Mg2SnSiO6 (space group R3), B substituting for Si, 1 in 4 by r2SCAN+D3(BJ) -> substitution energy E_sub 4.60 eV
Sn3Ge4SeTe6 (space group Cm), Al substituting for Ge (site 1 of 4), 1 in 12 by PET-MAD-S 1.6 (machine-learned potential) -> substitution energy E_sub -0.50 eV
HfTa3C4 (space group Pm-3m, no. 221), P substituting for C (next to 2 Hf and 4 Ta), 1 out of 16 by DFT (PBE) (remark: doubtful) -> substitution energy E_sub 1.69 eV
Li7Pb2 (space group Cmmm), Cd substituting for Pb (next to 13 Li and 1 Pb), 1 in 8 by PET-MAD-S 1.6 (machine-learned potential) -> substitution energy E_sub 0.83 eV
MgZn2O3 (space group P3m1, no. 156), Au substituting for Mg, biaxially strained by +0.75% in the (0001) plane ({111} in cubic notation), substituted fraction 1/4 by DFT (PBE) -> substitution energy E_sub 6.96 eV
Si2CGe (space group P3m1, no. 156), Ga substituting for Si (3-fold site), 1 out of 18 by DFT (r2SCAN) -> substitution energy E_sub -1.42 eV
ordered Ga1.5Al0.5O3 (space group R3, no. 146), Sn substituting for Ga (site 1 of 3), 1 out of 12 by DFT (PBEsol) (remark: doubtful: it includes the strain energy of another functional's geometry) -> substitution energy E_sub 2.53 eV
TaWMoN3 (space group R3, no. 146), Bi substituting for W, biaxial ε_∥ = +0.75% on (0001), doping level 1/4 by DFT (PBEsol) (remark: doubtful: it includes the strain energy of another functional's geometry) -> substitution energy E_sub 4.26 eV
carbon (space group Fd-3m, no. 227), substitutional P, 1 out of 54 by DFT (r2SCAN) (remark: doubtful: it includes the strain energy of another functional's geometry) -> substitution energy E_sub 6.46 eV
hexagonal lithium phosphide, Cd substituting for Li (9-fold site), biaxial ε_∥ = +2% on (0001), doping level 1/54 by PBE+D3(BJ) (remark: doubtful: it includes the strain energy of another functional's geometry) -> substitution energy E_sub 1.27 eV
cadmium sulfide (space group I4/mmm, no. 139), Al substituting for Cd, biaxial ε_∥ = +3% on (001), doping level 1/16 by DFT (PBEsol) -> substitution energy E_sub -0.99 eV
CuPt-ordered GaAlAs2 (space group R3m), Zn substituting for Ga, 1 in 7 by DFT (LDA) (remark: doubtful: it includes the strain energy of another functional's geometry) -> substitution energy E_sub 0.90 eV
wurtzite AlAs (space group P63mc), Te substituting for As, 1 in 18 by DFT (LDA) (remark: doubtful) -> substitution energy E_sub 1.23 eV
ordered Ga0.25Al0.75 (space group Cmmm, no. 65), Hg substituting for Al (next to 8 Al and 4 Ga), 1 out of 24 by SevenNet-0 (machine-learned potential) -> substitution energy E_sub 0.37 eV
YSc2N3 (space group C2/m), Al substituting for Sc, 1 in 10 by DFT (PBE) (remark: doubtful: it includes the strain energy of another functional's geometry) -> substitution energy E_sub 2.54 eV
indium nitride (space group F-43m, no. 216), Pb substituting for In, 1 out of 16 by revPBE+D3(BJ) (remark: doubtful: it includes the strain energy of another functional's geometry) -> substitution energy E_sub 1.58 eV